Simulation summary

| Formula | Symmetry | System | Method | Calculated band gap [eV] |
|---|---|---|---|---|
| Co2NiAl5(100) | I4mm, #107 | film thickness 4.0 Å | HSE12 | 0.0 |
| NiPd5Si3 | Amm2, #38 | - | DFT (LDA) | 0.0 |
| MgScAu2 | - | (110)-oriented slab, ca. 9 Å thick | DFT (PBEsol) | 0.0 |
| CdSiSb2 | - | (110)-oriented slab, slab thickness of about 9 Å, surface indexed in the ordered cell | DFT (r2SCAN) | 0.3 |
| Ti2Al3(110) | P4/m, #83 | film thickness 4.4 Å | HSEsol | 0.0 |
| ordered Mg0.5Zn0.5Sc(110) | P4/mmm, #123 | film thickness 9.4 Å | hybrid DFT (HSE06) | 0.0 |
| ordered PuSe0.75S0.25 | Pm-3m, #221 | - | DFT (PBEsol) | 0.0 |
| Rh2Zn4GeSi | P-6m2 | (11-20) surface, 10.2 Å film | hybrid DFT (HSE06) | 0.0 |